Computed values

Q: What does r2SCAN+rVV10 give for Sc(0001) on KBr(110) (remark: this method failed a lab check: a work of adhesion's change between two substrates)?
A: The separation work is 0.56 J/m², the min(W_sep, 2γ_metal) is 0.56 J/m² and the angle of contact is 129 degrees.

Q: What does a dielectric-dependent hybrid + SOC give for the junction between Ba0.5Sr0.5Sn0.5Ti0.5O3 and Bi0.5La0.5ScO3, (001) orientation, at the in-plane lattice constant of Ba0.5Sr0.5Sn0.5Ti0.5O3?
A: The valence band offset (Ba0.5Sr0.5Sn0.5Ti0.5O3 relative to Bi0.5La0.5ScO3) is -1.135 eV, the computed E_g(Ba0.5Sr0.5Sn0.5Ti0.5O3) is 5.092 eV and the computed E_g(Bi0.5La0.5ScO3) is 3.831 eV.

Task: estimate the r2SCAN+rVV10 with HSE06 band edges result for Ni(001) on ZnAl2O4(001).
Answer: electron injection barrier 2.67 eV

Q: What does r2SCAN+rVV10 give for F-43m CdS(100) on P-4m2 AlInAs2(001) [zincblende (100)], fit 4 (remark: not checked against measurements)?
A: The valence band offset (CdS relative to AlInAs2) is -0.88 eV and the conduction band offset (CdS relative to AlInAs2) is -0.50 eV.

Q: What does r2SCAN give for Cd2SeTe(110) covered by Ti5Si3?
A: The interfacial energy is 0.80 J/m².

Task: estimate the HSE06 + SOC result for GaN/Al0.3125Ga0.6875N on Al0.3125Ga0.6875N(0001).
Answer: conduction band offset (Al0.3125Ga0.6875N relative to GaN) 0.341 eV, computed E_g(GaN) 3.272 eV and computed E_g(Al0.3125Ga0.6875N) 3.878 eV

Q: What does r2SCAN give for ZnSe(001) covered by Au?
A: The interfacial energy is 0.82 J/m².

Q: What does HSE06 give for P_Si at the IrSi(001)/Si(111) interface (1.3 x 10^14 cm^-2) (remark: an idealized interface; the same calculation in r2SCAN failed its lab check)?
A: The electron Schottky barrier height shift, doped minus undoped is -0.61 eV.

Q: What does r2SCAN+rVV10 with HSE06 band edges give for the I222 Ag2BaSnSe4(010)/F-43m ZnSe(111)A interface?
A: The valence band offset (Ag2BaSnSe4 relative to ZnSe) is 1.28 eV and the conduction band offset (Ag2BaSnSe4 relative to ZnSe) is -0.19 eV.

Q: What does r2SCAN+rVV10 give for Pd(111) on Zr-terminated ZrB2(0001) (remark: this method failed its lab check)?
A: The separation work is 5.52 J/m², the min(W_sep, 2γ_metal) is 3.78 J/m² and the angle of contact is 0 degrees.

Task: estimate the r2SCAN with hybrid band edges result for the interface between a-Al2Si2O7 and GaN (remark: a learned potential made the glass).
Answer: VBO (barrier for holes from GaN into Al2Si2O7) 1.683 eV

Q: What does r2SCAN give for largely disordered Al3Os deposited on a-Al2O3 (remark: a learned potential made the glass)?
A: The vacuum work function of the electrode cleaved from the insulator is 4.128 eV and the unrelaxed interfacial separation energy per unit area is 2.439 J/m².